Computed values

crystal  system  functional  remark  shear domain-wall energy per unit length in the FK model [eV/nm]  EDW (tensile wall, FK model) [eV/nm]  tensile domain-wall width w from the Frenkel-Kontorova (FK) model [nm]
parallel bilayer InSe sliding from the AbbA BccB to the AbbA CaaC configuration  under -2% biaxial strain, stacking listed bottom to top, anions in uppercase  DFT-LDA  not checked against measurements  0.656  1.125  6.07